Calculations on BaZrAl₈ in C2/m, monoclinic with LAK yield a theoretical E_gap of 0.00 eV.
With PBE, we obtain for Ge2COS in Cc a lowest optical-branch frequency at the BZ center (negative for an imaginary mode) of 91.59 1/cm.